{"formula": "Cu9Ag", "sg": "P4/mmm, tetragonal", "xc": "DFT (PBEsol)", "density of electronic states g(E) within roughly 0.2 eV on either side of the Fermi level [states/eV per atom]": 0.296, "VRH shear modulus G [GPa]": 54.71, "VRH-averaged elastic modulus E [GPa]": 147.4, "stiffness matrix element C11 [GPa]": 261.5, "stiffness matrix element C12 [GPa]": 84.39, "stiffness matrix element C13 [GPa]": 141.2}
{"formula": "Ba2SrGe6", "sg": "Immm", "case": "(100) surface, 7.0 Å film", "xc": "DFT (PBEsol)", "density of electronic states g(E) within roughly 0.2 eV on either side of the Fermi level [states/eV per atom]": 0.362}
{"formula": "TiPdZn2", "sg": "F-43m", "case": "(110) surface, 8.6 Å film", "xc": "DFT (PBEsol)", "density of electronic states g(E) within roughly 0.2 eV on either side of the Fermi level [states/eV per atom]": 0.652}
{"formula": "PdAg3", "sg": "P63/mmc", "xc": "LDA (VWN)", "density of electronic states g(E) within roughly 0.2 eV on either side of the Fermi level [states/eV per atom]": 0.300}
{"formula": "CoMoNbTi", "sg": "Imm2, orthorhombic", "xc": "HSE06 hybrid DFT", "density of electronic states g(E) within roughly 0.2 eV on either side of the Fermi level [states/eV per atom]": 0.714, "mean Fermi speed [10⁵ m/s]": 4.418}
{"formula": "AgAuSc", "case": "thin film exposing the (110) face, ca. 7 Å thick, outermost silver exchanged for cadmium", "xc": "HSE06 hybrid DFT", "density of electronic states g(E) within roughly 0.2 eV on either side of the Fermi level [states/eV per atom]": 0.397}
{"formula": "NiAg2Cu4", "sg": "R3m", "case": "(11-20) surface, 5.3 Å film", "xc": "HSE06 hybrid DFT", "density of electronic states g(E) within roughly 0.2 eV on either side of the Fermi level [states/eV per atom]": 0.274, "spin polarization near EF [%]": -1.67, "largest single-site spin moment (m_max) [μ_B]": 1.026}
{"formula": "InAu2SbBi2", "case": "thin film exposing the (11-20) face, thickness ≈ 9 Å, indices referred to the ordered cell, Ag substituted for the outermost In", "xc": "r2SCAN meta-GGA", "density of electronic states g(E) within roughly 0.2 eV on either side of the Fermi level [states/eV per atom]": 0.353}
{"formula": "Ni4Co3Fe2(100) surface", "sg": "C2/m, monoclinic", "case": "film 10.0 angstroms in thickness", "xc": "DFT (PBEsol)", "density of electronic states g(E) within roughly 0.2 eV on either side of the Fermi level [states/eV per atom]": 1.094, "spin polarization near EF [%]": -69.67, "largest single-site spin moment (m_max) [μ_B]": 2.644}
{"formula": "UTcC2", "sg": "Pnma", "case": "(001) surface, 5.5 Å film", "xc": "HSEsol", "density of electronic states g(E) within roughly 0.2 eV on either side of the Fermi level [states/eV per atom]": 0.538}
{"formula": "Sc5PdNi4", "sg": "P4/mmm", "case": "(110) surface, 6.7 Å film", "xc": "AM05", "remark": "doubtful", "density of electronic states g(E) within roughly 0.2 eV on either side of the Fermi level [states/eV per atom]": 0.726}
{"formula": "Au2Pd3Sn2", "sg": "C2/m", "xc": "HSE06 hybrid DFT", "density of electronic states g(E) within roughly 0.2 eV on either side of the Fermi level [states/eV per atom]": 0.251}
{"formula": "Ru(11-20) surface", "sg": "R-3m, rhombohedral", "case": "film 4.0 angstroms in thickness", "xc": "r2SCAN+SOC", "density of electronic states g(E) within roughly 0.2 eV on either side of the Fermi level [states/eV per atom]": 1.410}
{"formula": "Sn2Cu", "case": "thin film exposing the (001) face, ca. 12 Å thick, outermost tin exchanged for aluminum", "xc": "r2SCAN meta-GGA", "remark": "doubtful", "density of electronic states g(E) within roughly 0.2 eV on either side of the Fermi level [states/eV per atom]": 0.439}
{"formula": "AgLa2Si3(11-20) surface", "sg": "P-6m2, hexagonal", "case": "film 6.3 angstroms in thickness", "xc": "DFT-LDA", "density of electronic states g(E) within roughly 0.2 eV on either side of the Fermi level [states/eV per atom]": 0.711}
{"formula": "Ni3In", "sg": "I4/mmm", "xc": "OFR2", "remark": "doubtful: the average over energy may be far from the value at the Fermi level itself, and can even change the other way", "density of electronic states g(E) within roughly 0.2 eV on either side of the Fermi level [states/eV per atom]": 1.425}